* Pb4SnS3Se2 (Imm2), -3% biaxial strain in the (100) plane, other dimensions held: DFT-PBEsol lowest q = 0 optical phonon frequency ν$_{opt}$ (minus sign if imaginary) -26.34 cm⁻¹
* orthorhombic InFe$_2$B$_2$ (No. 65): rMS-RPBEl (remark: not the ground state) density of states N(E) averaged over approximately E$_F$ ± 0.2 eV 0.287 states/eV per atom, near-E$_F$ spin polarization 7.12 %, highest spin moment of any atom 1.425 μ_B